| crystal | symmetry | theory | result |
|---|---|---|---|
| orthorhombic La2(HPO3)3 | Pnma | DFT-r2SCAN | number of 5d electrons per lanthanum atom in filled states 1.0; centroid of the occupied La 5d PDOS (E_VBM = 0) -2.97 eV; number of 4f electrons per lanthanum atom in filled states 0.2; centroid of the occupied La 4f PDOS (E_VBM = 0) -1.93 eV; number of 1s electrons per hydrogen atom in filled states 1.1; centroid of the occupied H 1s PDOS (E_VBM = 0) -3.72 eV |
| monoclinic ScHfSe3 | C2/m | DFT-r2SCAN | number of 3d electrons per scandium atom in filled states 1.8; number of 5d electrons per hafnium atom in filled states 2.8; number of 4p electrons per selenium atom in filled states 4.6; band center ε_4p − E_F of occupied Se states -4.20 eV |
| tetragonal BaSrRu2Ge2 | P4mm | DFT-r2SCAN | number of 4p electrons per germanium atom in filled states 3.1; band center ε_4p − E_F of occupied Ge states -2.90 eV |
| orthorhombic Sc7Sb2Te2 | Imm2 | DFT-r2SCAN | number of 5s electrons per tellurium atom in filled states 1.7; band center ε_5s − E_F of occupied Te states -12.78 eV; number of 5p electrons per tellurium atom in filled states 4.6; band center ε_5p − E_F of occupied Te states -4.51 eV |
| cubic YAg3Ti4O12 | Im-3 | DFT-r2SCAN | number of 2p electrons per oxygen atom in filled states 4.9; band center ε_2p − E_F of occupied O states -3.85 eV |
| hexagonal Mg2PdIn | P63/mmc | DFT-r2SCAN | number of 4d electrons per palladium atom in filled states 9.5; band center ε_4d − E_F of occupied Pd states -3.35 eV; number of 5s electrons per indium atom in filled states 1.5; band center ε_5s − E_F of occupied In states -5.72 eV; number of 5p electrons per indium atom in filled states 3.0; band center ε_5p − E_F of occupied In states -2.56 eV |
| MnRh6SiAs3 | P-6m2 | DFT-r2SCAN | number of 3d electrons per manganese atom in filled states 5.4; band center ε_3d − E_F of occupied Mn states -3.92 eV; number of 4d electrons per rhodium atom in filled states 8.3; band center ε_4d − E_F of occupied Rh states -2.99 eV; number of 3p electrons per silicon atom in filled states 2.7; band center ε_3p − E_F of occupied Si states -4.76 eV |
| TlGeF5 | C2/c | DFT-r2SCAN | number of 4p electrons per germanium atom in filled states 0.7; centroid of the occupied Ge 4p PDOS (E_VBM = 0) -5.11 eV; number of 2p electrons per fluorine atom in filled states 5.6; centroid of the occupied F 2p PDOS (E_VBM = 0) -3.07 eV |
| orthorhombic La2RhIrGe4 | Amm2 | DFT-r2SCAN | number of 5d electrons per iridium atom in filled states 8.0; band center ε_5d − E_F of occupied Ir states -2.95 eV; number of 4s electrons per germanium atom in filled states 1.4; band center ε_4s − E_F of occupied Ge states -8.90 eV; number of 4p electrons per germanium atom in filled states 2.7; band center ε_4p − E_F of occupied Ge states -3.14 eV |
| orthorhombic Y2InSi2 | Pbam | DFT-r2SCAN | number of 4d electrons per yttrium atom in filled states 2.2; band center ε_4d − E_F of occupied Y states -2.54 eV; number of 5s electrons per indium atom in filled states 1.2; band center ε_5s − E_F of occupied In states -5.80 eV; number of 5p electrons per indium atom in filled states 2.1; band center ε_5p − E_F of occupied In states -3.04 eV |
| La8RhAl2 | Immm | DFT-r2SCAN | number of 5d electrons per lanthanum atom in filled states 2.3; band center ε_5d − E_F of occupied La states -1.33 eV; number of 4f electrons per lanthanum atom in filled states 0.1; band center ε_4f − E_F of occupied La states -1.07 eV; number of 4d electrons per rhodium atom in filled states 8.2; band center ε_4d − E_F of occupied Rh states -2.71 eV |
| triclinic C24H19NO5S | P1 | r2SCAN+rVV10 | number of 2p electrons per carbon atom in filled states 2.8; centroid of the occupied C 2p PDOS (E_VBM = 0) -4.80 eV; number of 1s electrons per hydrogen atom in filled states 0.7; centroid of the occupied H 1s PDOS (E_VBM = 0) -5.73 eV; number of 2p electrons per oxygen atom in filled states 4.4; centroid of the occupied O 2p PDOS (E_VBM = 0) -3.89 eV |
| La2Rh5As2 | P4/mmm | DFT-r2SCAN | number of 5d electrons per lanthanum atom in filled states 2.1; band center ε_5d − E_F of occupied La states -2.86 eV; number of 4f electrons per lanthanum atom in filled states 0.2; band center ε_4f − E_F of occupied La states -1.97 eV; number of 4d electrons per rhodium atom in filled states 8.3; band center ε_4d − E_F of occupied Rh states -2.41 eV |
| triclinic NaYP2S6 | P-1 | DFT-r2SCAN | number of 4d electrons per yttrium atom in filled states 1.7; number of 3p electrons per phosphorus atom in filled states 2.9; number of 3p electrons per sulfur atom in filled states 4.6; centroid of the occupied S 3p PDOS (E_VBM = 0) -2.20 eV |
| hexagonal BaRhCu | P-6m2 | DFT-r2SCAN | number of 5p electrons per barium atom in filled states 6.0; band center ε_5p − E_F of occupied Ba states -13.15 eV; number of 4d electrons per rhodium atom in filled states 8.9; band center ε_4d − E_F of occupied Rh states -1.49 eV; number of 3d electrons per copper atom in filled states 9.7; band center ε_3d − E_F of occupied Cu states -2.84 eV |
| triclinic Ta2Se9 | P-1 | r2SCAN+rVV10 | number of 5d electrons per tantalum atom in filled states 4.0; number of 4p electrons per selenium atom in filled states 4.2; centroid of the occupied Se 4p PDOS (E_VBM = 0) -3.65 eV |
| orthorhombic IrSbSe | Pca21 | DFT-r2SCAN | number of 5d electrons per iridium atom in filled states 8.0; centroid of the occupied Ir 5d PDOS (E_VBM = 0) -2.33 eV; number of 5s electrons per antimony atom in filled states 1.6; centroid of the occupied Sb 5s PDOS (E_VBM = 0) -9.17 eV; number of 5p electrons per antimony atom in filled states 3.1; centroid of the occupied Sb 5p PDOS (E_VBM = 0) -3.33 eV |
| orthorhombic Ca5Al2As6 | Pbam | DFT-r2SCAN | number of 3p electrons per aluminum atom in filled states 2.0; number of 4s electrons per arsenic atom in filled states 1.7; centroid of the occupied As 4s PDOS (E_VBM = 0) -10.51 eV; number of 4p electrons per arsenic atom in filled states 4.4; centroid of the occupied As 4p PDOS (E_VBM = 0) -2.29 eV |
| rhombohedral Pu2Rh3Ga | R-3m | DFT-r2SCAN | number of 6d electrons per plutonium atom in filled states 2.3; band center ε_6d − E_F of occupied Pu states -2.90 eV; number of 5f electrons per plutonium atom in filled states 5.3; band center ε_5f − E_F of occupied Pu states -1.29 eV; number of 4d electrons per rhodium atom in filled states 8.2; band center ε_4d − E_F of occupied Rh states -2.61 eV |
| hexagonal Sc3CuGa3Ge2 | P-62m | DFT-r2SCAN | number of 3d electrons per scandium atom in filled states 1.9; band center ε_3d − E_F of occupied Sc states -2.24 eV; number of 3d electrons per copper atom in filled states 9.7; band center ε_3d − E_F of occupied Cu states -4.01 eV; number of 4s electrons per gallium atom in filled states 1.1; band center ε_4s − E_F of occupied Ga states -7.04 eV |
| orthorhombic Sr2AuPaS5 | Cmc21 | r2SCAN+rVV10 | number of 5d electrons per gold atom in filled states 9.5; centroid of the occupied Au 5d PDOS (E_VBM = 0) -3.84 eV; number of 6d electrons per protactinium atom in filled states 2.8; number of 5f electrons per protactinium atom in filled states 1.7; centroid of the occupied Pa 5f PDOS (E_VBM = 0) -2.31 eV; number of 3p electrons per sulfur atom in filled states 4.8 |
| triclinic MgW4O12 | P1 | r2SCAN+U | number of 5d electrons per tungsten atom in filled states 3.1; band center ε_5d − E_F of occupied W states -6.47 eV; number of 2p electrons per oxygen atom in filled states 4.9; band center ε_2p − E_F of occupied O states -5.34 eV |
| BaAu10In | Pmmm | DFT-r2SCAN | number of 5p electrons per barium atom in filled states 6.0; band center ε_5p − E_F of occupied Ba states -13.79 eV; number of 5d electrons per gold atom in filled states 9.8; band center ε_5d − E_F of occupied Au states -4.50 eV; number of 5s electrons per indium atom in filled states 1.7; band center ε_5s − E_F of occupied In states -4.68 eV |
| trigonal BaSnGe | P3m1 | DFT-r2SCAN | number of 4s electrons per germanium atom in filled states 1.6; centroid of the occupied Ge 4s PDOS (E_VBM = 0) -8.70 eV; number of 4p electrons per germanium atom in filled states 3.2; centroid of the occupied Ge 4p PDOS (E_VBM = 0) -2.94 eV |